the orthorhombic MgAuAg3 (010) surface (No. 63) (10.4 Å film) was studied in DFT-PBEsol, where its workfunction equals 4.32 eV.
A substitutional vanadium impurity at the titanium site in tetragonal ScHf2Zr4Ti (No. 123) (1 in 4) was studied in DFT-PBEsol, where its lattice parameter a equals 4.403 Å, its c equals 8.782 Å, its average nearest-neighbor distance at the 12-coordinate dopant site equals 3.064 Å and its per-atom volume change ΔV/V_0 equals -0.474 %.
Within PET-OMat-S (machine-learned potential), tetragonal InGaAl8N10 (No. 83) is found to have a bulk modulus B_0 of 222 GPa.
Within DFT (LDA), the tetragonal CaRu4Sn6 (001) surface (No. 121) (4.9 Å film) (remark: doubtful) is found to have an electronic density of states near the Fermi level (within about 0.2 eV) of 1.194 states/eV per atom.
monoclinic ZrTi7C4 (No. 6) was studied in DFT (LDA), where its electronic density of states near the Fermi level (within about 0.4 eV) equals 0.650 states/eV per atom.
A neutral vacant palladium site in monoclinic PdHF6 (No. 12) (32-atom cell) was studied in r²SCAN+D3(BJ), where its average outward relaxation of the first-neighbor shell around the defect equals -0.150 Å and its largest host-atom relaxation distance equals 0.640 Å.
trigonal Sr2NiF6 (No. 164) was studied in hybrid DFT (HSE06), where its magnetization M equals 0.22 μ_B/atom.
Within non-SCC DFTB (tight binding), cubic SiN2 (No. 205) is found to have a volume of 8.8 Å³ per atom.
Within DFT (r2SCAN), a substitutional bismuth impurity at the sulfur site (next to 1 Cd and 3 Mg) in triclinic Mg3Cd4S4Se3 (No. 1) (1 in 8) is found to have a lattice parameter a of 4.242 Å, a unit-cell parameter b of 9.423 Å, a c of 10.24 Å, an average nearest-neighbor distance at the 4-coordinate dopant site of 2.822 Å and a per-atom volume change ΔV/V_0 of 3.384 %.
A substitutional zirconium impurity at the strontium site in alpha-ThSi2-type SrSi2 (1 in 10) was studied in DFT (r2SCAN), where its lattice parameter a equals 4.410 Å, its c equals 13.66 Å, its average nearest-neighbor distance at the 12-coordinate dopant site equals 3.152 Å and its per-atom volume change ΔV/V_0 equals -2.778 %.
A neutral vacant titanium site (14-fold site) in orthorhombic Ti3Ru4Al (No. 47) (32-atom cell) was studied in DFT (r2SCAN), where its electronic density of states near the Fermi level (within about 0.4 eV) equals 0.538 states/eV per atom.
Within r²SCAN+D3(BJ), a two-dimensional structure of trigonal PoSbBr (No. 156) (1 layer) is found to have an average nearest-neighbor distance ⟨d_NN⟩ of 3.030 Å, a geometric thickness (center to center of the outermost atoms) of 3.558 Å and a lattice parameter a of 4.257 Å.
tetragonal InSn2Se4 (No. 122) was studied in DFT-PBEsol, where its lattice parameter a equals 9.858 Å and its c equals 7.985 Å.
A substitutional indium impurity at the zinc site in rhombohedral LaPd4ZnAl2 (No. 166) (1 in 4) was studied in DFT-PBEsol, where its substitution energy equals 0.66 eV.
Within hybrid DFT (HSE06), CdAl4AsP3S (Pm) is found to have a threshold energy for strong absorption (10 per micrometer) of 3.909 eV, a reflectivity R(λ = 589 nm) of 22.49 %, a refractive index n (λ = 589 nm) of 2.804, a k at 589 nm of 0.000, a refractive index n (λ = 193 nm) of 2.152 and a k at 193 nm of 2.725.
orthorhombic In5Ga2P5As2 (No. 44) was studied in GW (G0W0 from r²SCAN), where its calculated max. energy gap near E_F equals 1.086 eV and its calculated highest occupied to lowest unoccupied eigenvalue gap equals 1.086 eV.